Computed values

Compound	Space group	Method	Result
CaAl2Cl8 (calcium aluminum chloride)	I4_1/acd	r²SCAN+rVV10	distance to the next valence band 0.00 eV
RbCuPaSe3	Cmcm	r²SCAN+rVV10	sizes of spin moments (with spin-orbit coupling, Pa) 0.89 μB
Tl5AsS4Cl2	Amm2	r²SCAN+rVV10	mean Bader charge (Tl) 0.65 e; mean Bader charge (As) 1.19 e; mean Bader charge (S) -0.76 e; mean Bader charge (Cl) -0.72 e
Ti3VPd12	P4/mmm	r2SCAN meta-GGA	energy of formation -0.56 eV/atom
BaMg2P2	I4/mmm	r2SCAN meta-GGA	hole mass (in the ab plane) 0.93 m_e; hole mass (along c) 0.35 m_e
In(IO3)3	P63	r2SCAN meta-GGA	shear modulus 14.3 GPa; Young's modulus 36.7 GPa; Poisson ratio 0.28; density 5.01 g/cm³; hydrostatic bulk modulus 24.6 GPa; universal anisotropy index 1.6
Sr2Rh4InGa3	P-4m2	r2SCAN meta-GGA	colour CIELAB (L*) 81; colour CIELAB (a*) -1; colour CIELAB (b*) 5; colour CIELAB (C*) 5
KZnVCl6 (potassium zinc vanadium chloride)	C2/c	r²SCAN+U+rVV10 shifted to the HSE06 gap	refractive index at long wavelengths 1.76; electronic permittivity 3.08; refractive index at 589 nm 1.79; birefringence at long wavelengths 0.037; birefringence at 589 nm 0.045; Abbe number 28
Pt7InP2 (platinum indium phosphide)	I4/mmm	r2SCAN meta-GGA	width of hyperbolic range 0.00 eV; mean interband ε2 from 800 to 2500 nm 35
Pt5Al3 intermetallic	Pbam	r2SCAN meta-GGA	bulk modulus 221 GPa
Sb2Te2S	R-3m	r²SCAN+rVV10	hole mass (in the ab plane) 0.17 m_e; hole mass (along c) 0.13 m_e
FeCoP6 (iron cobalt phosphide)	C2/m	r2SCAN meta-GGA	states at the Fermi level per eV per atom of its element (Fe 3d) 0.18; states at the Fermi level per eV per atom of its element (Co 3d) 0.031; states at the Fermi level per eV per atom of its element (P 3p) 0.027
Sn2GeI6	P-31m	r²SCAN+rVV10	distance to the next valence band 0.01 eV
C12H22Br2	C2/c	r²SCAN+rVV10	gap slope with pressure -157 meV/GPa; calculated gap slope with log volume 1.93 eV; calculated least direct gap slope with log volume 1.93 eV; hydrostatic bulk modulus 12.3 GPa
K2CaTa2O7 (potassium calcium tantalum oxide)	I4/mmm	r2SCAN meta-GGA	volume 14.1 Å³/atom
Au4Ga3Sn intermetallic	Pmm2	r2SCAN meta-GGA	states at the Fermi level per eV per atom of its element (Au 5d) 0.073; states at the Fermi level per eV per atom of its element (Ga 4s) 0.091; states at the Fermi level per eV per atom of its element (Ga 4p) 0.31; states at the Fermi level per eV per atom of its element (Sn 5s) 0.084; states at the Fermi level per eV per atom of its element (Sn 5p) 0.35